Simulation summary

With DFT (PBEsol), we obtain for NiCu2 (space group I4/mmm) a density of 9.383 g/cm³, a mean distance to the nearest neighbour of 2.475 Å, a lattice constant a of 2.497 Å, a lattice constant c of 10.54 Å and a mean distance from the Ni site to its 12 nearest neighbours of 2.482 Å.

Calculations on CdTe (-0.5% axial strain in the [111] direction) with MACE-MPA-0+D3(BJ) (machine-learned potential) yield an energy relative to the unstrained cell of 0.126 meV/atom and a uniaxial stress, positive in tension of -0.224 GPa.

Calculations on Zn2PbBi (space group Pm) with DFT (PBE) yield a shortest distance from Bi to its first shell of neighbours of 3.031 Å and a longest distance from Bi to its first shell of neighbours of 3.167 Å.

With PET-OMat-S+D3(BJ) (machine-learned potential), we obtain for Ag3BiSe3 (space group R3c) a formation energy of -0.1 eV/atom.

Calculations on a free-standing 2D crystal of NiO8Cl2 (-0.5% in-plane biaxial strain) with PBEsol+U yield an ionization potential of 8.3 eV.

With optB88-vdW, we obtain for ZnPbO2 (space group P4mm) (+2% [100] uniaxial strain, lateral dimensions fixed) an energy relative to the unstrained cell of 2.350 meV/atom and a uniaxial stress, positive in tension of 2.301 GPa.

Calculations on CoNiCuGa (space group F-43m) with MACE-MPA-0 (machine-learned potential) yield a lowest optical phonon at the zone centre (negative if imaginary) of 153.7 cm⁻¹.

With DFT (PBEsol), we obtain for NbZrO4 (space group P-4m2) (+1.2% (001) biaxial strain) (remark: doubtful: the average over energy may be far from the value at the Fermi level itself, and can even change the other way) a density of states within about 0.2 eV of the Fermi level of 0.633 states/eV per atom.

With PET-MAD-S 1.6 (machine-learned potential), we obtain for Sn4Ge3Si5 (space group Cm) a volume of 27 Å³/atom.

Calculations on InAlO3 (space group R3) (+2.25% biaxial strain in the (0001) plane, other dimensions held) with DFT (PBEsol) yield an energy relative to the unstrained cell of 15.23 meV/atom and a mean in-plane stress, positive in tension of 9.918 GPa.

With DFT (PBEsol), we obtain for Ga2AlAs3 (space group P3m1) an elastic constant C33 of 142.5 GPa and an elastic constant C44 of 36.88 GPa.

Calculations on Cs2SnI6 (space group Fm-3m) (+1.5% (001) biaxial strain) with DFT (PBEsol) yield a density of 4.887 g/cm³, a mean distance to the nearest neighbour of 3.140 Å, a shortest distance from I to its first shell of neighbours of 2.866 Å, a longest distance from I to its first shell of neighbours of 2.877 Å and a strain normal to the (001) plane of -1.845 %.